## thermal ALD of Ru on Ru(10-15) from Ru(chd)(CO)3, then CH3OH, doses: 10 Pa for 2 s then 100 Pa for 10 s, with 5 s purges, chd: 1,3-cyclohexadiene
a mean-field microkinetic model on RPBE//rev-vdW-DF2 (worse than guessing on published processes) results
remark: this model missed its lab check; every site acts as a step edge in the model; the precursor already loosens a ligand as it lands; the model has no sink for the precursor's carbon, so any that stays limits growth; no growth of Ru, with solid C favoured; that may be false, as this functional puts deposition too far uphill
net Ru growth per cycle (100 °C): 0.017 atoms/nm²